Calculated properties

Th segregated to the coincidence interface between Ir(111) and N-terminated wurtzite AlN(000-1) (Γ = 1/0.77 atoms/nm², 4:3 interface supercell, twisted by 30°, AlN lattice strained 1% and 1%) was studied in DFT (r2SCAN) (remark: not checked against measurements; an idealized interface, with no sites tried inside the AlN), where its segregation energy from a substitutional site in bulk Ir (negative if bound) (most stable site) equals -4.16 eV.
the S atom adsorbed on pristine Si(100) in the p(2×2) buckled-dimer reconstruction (coverage of 0.85 × 10¹⁴ cm⁻²) was studied in ωB97M-V//r2SCAN+rVV10 (remark: the same calculation in r2SCAN+rVV10 missed its lab check), where its adsorption energy (negative if bound) equals -4.90 eV.
Within PBEsol at r2SCAN's lattice, an Al–C defect pair (Al_Si–C_O) in α-quartz silicon dioxide (charge +3, C1 symmetry, local vibrational mode: the only one, mainly a stretch of O-C) (remark: its lab check passed, but had no case like this; the structure may be metastable in r2SCAN) is found to have a harmonic wavenumber of 2295 cm-1.
RhCl3 adsorbed on Rh(211) was studied in detailed balance with unit sticking on optB88-vdW//rev-vdW-DF2 (remark: the same calculation in rev-vdW-DF2 missed its lab check on binding energies; some starts fell apart, so it may be short-lived), where its log10 of the desorption rate constant in s⁻¹ (200 °C) equals -46.1, its log10 of the desorption rate constant in s⁻¹ (300 °C) equals -34.9 and its log10 of the desorption rate constant in s⁻¹ (400 °C) equals -27.1.
Li at an interstitial site in B-niobium(V) oxide (No. 15) was studied in DD-RSH-CAM, where its distance from the Li atom to its nearest neighbour, O (charge +1) equals 1.95 Å and its distance from the Li atom to its nearest neighbour, O (charge 0) equals 1.96 Å.
the conversion of adsorbed RhHF5 and adsorbed hydrogen into adsorbed RhF5 and adsorbed H2 on Al/Rh-terminated RhAl(110) was studied in rev-vdW-DF2 (remark: this method puts whole depositions too far uphill; the surface itself rearranges), where its reaction energy (each species adsorbed separately) equals -1.20 eV.
InGaZnO4 (space group R3m) doped with 3.1×10²¹ cm⁻³ Ti on 25% of the Zn sites (non-SOC calculation, crystal with distinct Ga and Zn layers, ordered array of charge-neutral dopants, undoped lattice constants from r2SCAN) was studied in DFT (r2SCAN) (remark: not checked against measurements; dopant states pin the Fermi level, so the carrier count is an estimate; the valence band edge is ill-defined), where its mean energy of the lowest majority-spin Ti d level in the conduction band (above the valence band edge) equals 3.59 eV, its bottom of the lowest majority-spin Ti d level in the conduction band (above the valence band edge) equals 3.38 eV, its top of the lowest majority-spin Ti d level in the conduction band (above the valence band edge) equals 3.71 eV, its filling of the lowest majority-spin Ti d level in the conduction band equals 52 % and its share on Ti of the lowest majority-spin Ti d level in the conduction band equals 82 %.
Within PBEsol (partly with r2SCAN force constants) + T-matrix and Boltzmann transport, Gd on Ga's site in zinc-blende GaAs (F-43m) (neutral, 1e20 defects/cm³) (remark: the same calculation in r2SCAN missed its lab check; from a small supercell, whose images affect the defect strongly) is found to have a mean phonon-defect scattering rate from the force-constant change alone (0.5 THz) of 0.30 ns⁻¹, a mean phonon-defect scattering rate from the force-constant change alone (1 THz) of 13 ns⁻¹, a mean phonon-defect scattering rate from the force-constant change alone (1.5 THz) of 110 ns⁻¹, a mean phonon-defect scattering rate from the force-constant change alone (2 THz) of 90 ns⁻¹, a mean phonon-defect scattering rate from the force-constant change alone (3 THz) of 48 ns⁻¹ and a mean phonon-defect scattering rate from the force-constant change alone (4 THz) of 5.4 ns⁻¹.
Within r2SCAN + Landauer transport, the Σ17 (410)[001] symmetric tilt grain boundary in L12 Al3Sc (remark: this method missed its lab check on pure metals' clean boundaries) is found to have a specific resistance of 1.89 fΩ m², a mean electron reflection probability of 52.3 % and a Landauer conductance per area of 0.2762 ×10¹⁵ S/m².
w-ZnS with a 180° domain wall on (11-20) (armchair boundary between domains of opposite polarity) was studied in HSE06 on r2SCAN+rVV10 geometries (remark: not checked against measurements; small changes of the gap are unreliable), where its calculated band gap (of a single domain, on the supercell's k-mesh) equals 3.4 eV, its calculated band gap (with the walls, on the supercell's k-mesh) equals 3.4 eV, its valence band edge relative to a single domain's equals 0.00 eV and its conduction band edge relative to a single domain's equals 0.04 eV.
Within ωB97M(2)//PBE0-D3(BJ), the gas-phase reaction SiH3OCH(CH3)2 → SiH3OCHCH3 + CH3 (remark: not checked against measurements) is found to have a reaction enthalpy at 298 K of 368.9 kJ/mol.
the gas-phase oxidative addition CuI + NH3 → CuH(NH2)I was studied in r2SCAN-D4//ωB97X-D3(BJ) (remark: the same calculation in ωB97M-V missed its lab check on activation energies), where its activation enthalpy at 298 K (from separated reactants, triplet path) equals 200.8 kJ/mol.
Within RPBE//rev-vdW-DF2, the reaction Ir(cod)(Cp)* → Ir(cyclo[CCHCHCHCH])(cod)* + H* on Ir(111) (cod: 1,5-cyclooctadiene) (remark: the barrier may be too low, as DFT didn't follow the whole path; the reactant is unbound in this method, so this means little) is found to have an activation barrier from the adsorbed reactant of 0.04 eV.
Within ωB97M-V//ωB97X-D3(BJ), the gas-phase dissociative electron attachment e⁻ + AlH(NMe2)2 → AlH(NMe2)⁻ + NMe2 (remark: not checked against measurements) is found to have a thermochemical threshold energy at 0 K of 2.85 eV.
Within r2SCAN-D4 on a saddle from the learned potential OrbMol-v2, the gas-phase abstraction YCl3 + SiH3 → YCl2 + SiH3Cl (remark: not checked against measurements; DFT didn't confirm this saddle) is found to have a transition-state electronic energy relative to the separated reactants (doublet path) of -7.3 kJ/mol.
a 0°-aligned MoSe2 bilayer undergoing interlayer slip from AbA-BcB to AbA-CaC stacking (+2% in-plane biaxial strain, sites labeled bottom to top, uppercase for anions and lowercase for cations) was studied in optB86b-vdW (remark: not checked against measurements), where its lattice constant (fixed at the lone layer's with this strain) equals 3.357 Å, its change in the electrostatic potential step (vacuum above minus below) equals 120.1 mV, its switchable 2D polarization (half the magnitude of the change in the vertical dipole per area) equals 0.532 pC/m, its 2D elastic constant C11 of one layer equals 100.1 N/m and its 2D elastic constant C12 of one layer equals 22.6 N/m.
Within PBE0-D3(BJ)//ωB97X-D3(BJ), gas-phase negative ion formation via e⁻ + C2HCl3 → CCl2CCl + H⁻ (parent molecule: trichloroethylene) (remark: not checked against measurements) is found to have a thermochemical threshold energy at 0 K of 3.95 eV.
A Ga interstitial in 3C-gallium(III) phosphide (charge +2, spin 1/2, about Td symmetry, nucleus: Ga with 4 P at 2.41 Å and 6 Ga at 2.87 Å, part of the defect and with the most spin) was studied in PBEsol on HSE06 geometries, where its net spin on the atom (in its Voronoi cell) equals 0.196 electrons.
clean TiN(100) with adsorbed GeH4 (non-dissociative adsorption, θ = 0.86 nm⁻²) was studied in r2SCAN+rVV10 (remark: the program warned about an electronic state), where its net Bader charge on the adsorbate equals -0.03 e and its work function change on adsorption equals -0.15 eV.
Within DFT (r2SCAN), Ni-site P in nickel monoaluminide (No. 221) is found to have a relaxation volume (216-site supercell) of 5.3 Å³, a distance from the defect atom to the nearest Al atom of 2.55 Å and a Bader charge of the P defect atom of -2.01 e.
interstitial O in amorphous In-Ga-Zn-O with an In:Ga:Zn atomic ratio of 3:1:1 (at a site where it rests at charge 0 as a peroxide ion, with O bonded to Zn at 2.01 Å, Zn at 2.01 Å, Zn at 2.09 Å, and O bonded to Zn at 1.95 Å, In at 2.42 Å, Zn at 2.46 Å) was studied in DFT (r2SCAN) (remark: a learned potential made the glass; not checked against measurements, and a related check on crystals missed; one site in one model), where its transition level above valence band (0/-2) equals 0.63 eV.
Within DFT (r2SCAN), the (211) twin boundary in θ-CuAl2 (remark: may include another fault beside the boundary) is found to have a shortest Al-Al distance of 2.63 Å, a shortest Al-Cu distance of 2.45 Å and a shortest Cu-Cu distance of 2.38 Å.
Within r2SCAN+rVV10, the reaction Al-O + H2 → Al-H + H-O of one molecule with one Al-O bond in amorphous Al2O3 (at one 1.79 Å bond picked as typical, with the attacked Al bonded to 5 O, and the leaving O to 3 Al at angles of 121° and 129° to the bond) (remark: a learned potential made the glass) is found to have a zero-point correction to the energy of the molecule beside the bond before it reacts (relative to the free gas and the empty glass) of 0.22 eV.
Within r2SCAN+rVV10, Sb (single atom) / free-standing 1L h-BN with tetravacancy (1 N + 3 adjacent atoms missing) (remark: not checked against measurements; the top is a crossing of two electronic states; assumes that the spin changes freely; leaving the opening costs more) is found to have a barrier to pass through the sheet from where it lands of 0.07 eV.
Within optB88-vdW//rev-vdW-DF2, a cycloocta-1,5-diene adlayer on Cu(111) (1.41 nm² cell, cod: 1,5-cyclooctadiene) (remark: not checked against measurements) is found to have a mean adsorption energy per adsorbate (negative if bound) (0.7 per nm²) of -0.87 eV.
Within harmonic transition-state theory on rev-vdW-DF2, the reaction HBr* → Br* + H* on Si-terminated C54-TiSi2(111) precovered with 18.4 Si per nm² (slab area 1.36 × 10⁻¹⁴ cm² per cell) (remark: this method missed its lab check on clean surfaces' barriers; the surface itself rearranges; the layer rearranges into a lower form than its reference; the layer is metastable; a lower path, on which other bonds change too, may exist) is found to have a log10 of the reaction probability per collision from the gas (300 °C) of 0.0.
Within PBEsol + a Boltzmann size-effect model, MoPt2 (No. 71) ((110) surface orientation, [1-11] transport direction, no grain boundaries, purely diffuse surface scattering) (remark: not checked against measurements; its bulk resistivity comes from a calculation that missed its lab check; the lattice has imaginary phonons at 295 K in one or more functionals) is found to have a square-wire resistivity at 295 K (5 nm wide) of 52.7 μΩ cm, a square-wire resistivity at 295 K (10 nm wide) of 37.2 μΩ cm and a square-wire resistivity at 295 K (20 nm wide) of 29.5 μΩ cm.
ZnMe2 adsorbed on hydroxylated anatase TiO2(001), with 4.7 terminal OH per nm² (non-dissociative adsorption, θ = 0.78 nm⁻²) was studied in r2SCAN+rVV10 (remark: the real surface's reconstruction is left out), where its net Bader charge on the adsorbate equals 0.02 e and its vacuum level shift on adsorption equals 0.27 eV.
Within HSE06 + transition-state theory with r2SCAN prefactors, V_O in a-In-Ga-O (In:Ga = 1:5) (sample #3, 180 atoms) (remark: a learned potential made the glass; not checked against measurements; corrected for the glass's own relaxation) is found to have a log10 of the defect's diffusivity in cm²/s (at 100 °C, Fermi level at the conduction band minimum, with trapping at charge 0) of -25.8, a log10 of the defect's diffusivity in cm²/s (at 200 °C, Fermi level at the conduction band minimum, with trapping at charge 0) of -20.7, a log10 of the defect's diffusivity in cm²/s (at 300 °C, Fermi level at the conduction band minimum, with trapping at charge 0) of -17.4 and a log10 of the defect's diffusivity in cm²/s (at 400 °C, Fermi level at the conduction band minimum, with trapping at charge 0) of -15.0.
Within DFT (r2SCAN), a Zn atom (bonded to 4 O at 1.93 to 2.08 Å) in amorphous In-Zn oxide (In:Zn = 1:3) (defect-free, quenched sample 2) (remark: such values missed their lab check; a learned potential made the glass; the sign means little, as η is near 1) is found to have a quadrupole coupling C_Q of ⁶⁷Zn of -21.0 MHz and a field-gradient asymmetry η of 0.90.
Within PBE0-D3(BJ)//ωB97X-D3(BJ), the reactant complex of the gas-phase reaction Hf(N(CH3)2)4 + Si(NH2)4 → Hf(NHSi(NH2)3)(N(CH3)2)3 + HN(CH3)2 (singlet; second reactant: a molecular model of an amino group; surface modeled: silicon nitride) (remark: not checked against measurements) is found to have an enthalpy at 298 K relative to the separated reactants of -69.3 kJ/mol.
A C atom (bonded to 3 H and Ga; one of 3 alike) of intact adsorbed GaMe3 on amorphous Si3N4 with 4.3 NH2 and 4.3 NH per nm² (coverage 0.86 per nm²) was studied in r2SCAN ΔSCF on r2SCAN+rVV10 geometries (remark: its lab check passed, but had no case like this; one small patch, and a learned potential made the glass; the surface is metastable, as it has a lower form), where its core-level C 1s binding energy (from the vacuum level of the adsorbate-free surface, calibrated to one measured line) equals 287.30 eV.